Simulation summary

[r²SCAN] Zr2GaSb3 (space group P-4m2, no. 115): formation energy from the elements = -0.7 eV per atom
[r²SCAN] MgRh2Sb (221) (space group Fm-3m, no. 225): specific surface energy = 1.0 J/m2